Calculated properties

r²SCAN+rVV10 predicts that the reaction Si-H* + Hf(NEtMe)4 → Si-Hf(NEtMe)3* + HNEtMe (ligand exchange on a hydrogen-ended surface) on Si(100) (2×1) surface with two H per dimer, one on each dimer atom (1.18 nm² slab cell) (remark: not checked against measurements) has a precursor-state adsorption energy before reaction (negative = bound) of -0.81 eV, an energy of the separated products relative to the separated reactants of 0.02 eV, a ΔE<sub>rxn</sub> from the separated reactants to the separated products, at the most favourable site found of -0.25 eV, a reaction energy from separated reactants to adsorbed products, before desorption of -0.35 eV and an energy needed to release the adsorbed product into the gas phase of 0.37 eV.